Simulation summary

| Compound | Symmetry | Case | Theory | Calculated largest Eg near the Fermi energy [eV] | Calculated E_gap (HOMO-LUMO) [eV] |
|---|---|---|---|---|---|
| ScInAl₂N₄ | P3m1 | oxygen dopant on a nitrogen site (site 1 of 8), 1 in 32 | PBEsol | 1.305 | 0.000 |